Computed values

1. ordered Cd0.8Zn0.2S0.6Se0.4 (space group Cm), Cl(S) (site 1 of 3), 1 in 9: vdW-DF (remark: doubtful) total magnetic moment per cell 0.000 μ_B, largest on-site spin moment 0.000 μ_B
2. ordered SnS1.5Se0.5 (space group R-3m), Bi(Se), 1 in 4: PBEsol (remark: doubtful) total magnetic moment per cell 0.332 μ_B, largest on-site spin moment 0.052 μ_B
3. AlB3P4 (space group P-43m), V(B)^{×}, 32-atom cell: PBEsol (remark: doubtful: the moment doesn't fit the electron count, so bands are partly filled on this k-mesh) total magnetic moment per cell 0.778 μ_B, largest on-site spin moment 0.055 μ_B
4. In3GaAl2P6 (space group P-4m2), V(P)^{×} (site 3 of 3), 24-atom cell: PBE (remark: doubtful) total magnetic moment per cell 0.113 μ_B, largest on-site spin moment 0.007 μ_B
5. GeSi2N4 (space group Pm), Sb(Ge) (site 2 of 2), 1 in 4: PBE total magnetic moment per cell 1 μ_B, largest on-site spin moment 0.507 μ_B
6. YCuZnP2 (space group P3m1), V(P)^{×} (next to 1 Cu and 3 Zn), 30-atom cell: LDA (remark: doubtful) total magnetic moment per cell 0.011 μ_B, largest on-site spin moment 0.001 μ_B
7. HfZrSi2O8 (space group I-4m2), neutral Si vacancy (site 2 of 2), 36-atom cell: PW91 total magnetic moment per cell 4 μ_B, largest on-site spin moment 0.803 μ_B
8. ZrBr3 (space group P6_3/mcm), Ti(Zr), 25% Ti: PBE+D3(BJ) (remark: doubtful) total magnetic moment per cell 0.667 μ_B, largest on-site spin moment 0.530 μ_B
9. PbSnI4 (space group R-3m), Bi substituting for Sn, 1 in 4: PBE+D3(BJ) (remark: doubtful: the moment doesn't fit the electron count, so bands are partly filled on this k-mesh) total magnetic moment per cell 0.558 μ_B, largest on-site spin moment 0.165 μ_B
10. FeNi (space group R-3m), O(i)^{×}, 32-atom cell: r2SCAN+rVV10 (remark: doubtful) total magnetic moment per cell 54.95 μ_B
11. InGaAl2P4 (space group P-42m), neutral In vacancy, 32-atom cell: PBE (remark: doubtful: the moment doesn't fit the electron count, so bands are partly filled on this k-mesh) total magnetic moment per cell 1.889 μ_B, largest on-site spin moment 0.173 μ_B
12. ordered GaP0.25As0.75 (space group R3m), Sn(As) (site 1 of 3), 1 in 12: PBE (remark: doubtful) total magnetic moment per cell 0.490 μ_B, largest on-site spin moment 0.071 μ_B
13. ordered AlAs0.5Sb0.5 (space group R3m), V(Al)^{×} (next to 1 As and 3 Sb), 28-atom cell: PBEsol+D3 (remark: doubtful) total magnetic moment per cell 0.141 μ_B, largest on-site spin moment 0.021 μ_B
14. ordered YSc0.5In0.5N2 (space group R3m), C(N) (next to 3 In and 3 Y), 6.25% C: LDA (remark: doubtful) total magnetic moment per cell 0.132 μ_B, largest on-site spin moment 0.053 μ_B
15. t-ZrO2, Ta(Zr), 12.5% Ta: PBE total magnetic moment per cell 0.906 μ_B, largest on-site spin moment 0.292 μ_B
16. ordered SrHf0.5Ti0.5O3 (space group I4/m), N(O) (6-fold site), 16.7% N: SCAN total magnetic moment per cell 1 μ_B, largest on-site spin moment 0.563 μ_B
17. ordered LiTa0.5Nb0.5O3 (space group R3), Zr(Ta), 1 in 4: PBEsol total magnetic moment per cell 1 μ_B, largest on-site spin moment 0.086 μ_B
18. γ-CuBr (space group F-43m), Ni substituting for Cu, 1 in 16: PBEsol total magnetic moment per cell 1.001 μ_B, largest on-site spin moment 0.730 μ_B
19. ordered Cd0.75Hg0.25Te (space group P3m1), Bi(Hg) (site 1 of 2), 16.7% Bi: PBEsol (remark: doubtful) total magnetic moment per cell 0.335 μ_B, largest on-site spin moment 0.043 μ_B
20. MgCuZn4O6 (space group P3m1), Al(Zn) (site 4 of 4), 8.33% Al: PBE total magnetic moment per cell 1.948 μ_B, largest on-site spin moment 0.449 μ_B
21. ordered Mg0.25Cd0.375Zn0.375O (space group P3m1), Au(Mg) (site 2 of 2), 16.7% Au: PBEsol total magnetic moment per cell 1.069 μ_B, largest on-site spin moment 0.467 μ_B
22. Al2GaP3 (space group P3m1), Si(Al) (site 2 of 2), 1 in 8: PBE (remark: doubtful) total magnetic moment per cell 0.443 μ_B, largest on-site spin moment 0.045 μ_B
23. α-LiAlO2 (space group R-3m), neutral Al vacancy, 64-atom cell: PBEsol total magnetic moment per cell 3 μ_B, largest on-site spin moment 0.304 μ_B
24. chalcopyrite AgInS2, In(Ag)^{×}, 32-atom cell: PBEsol (remark: doubtful) total magnetic moment per cell 0.221 μ_B, largest on-site spin moment 0.053 μ_B